Calculations on an unsupported (111) film with a thickness of 0.62 nm, made of NiSi2 [Fm-3m] (6 atomic layers, both faces Si-terminated and cut 0.78 Å above the next Ni layer, with 8 H atoms/nm² adsorbed in an ordered layer on the top face, 300 K, current along [1-21]) with RPBE on rescaled r2SCAN geometries (remark: not checked against measurements) yield a G↑/(G↑ + G↓) in the ballistic limit (↑ = majority spin) of 39 %.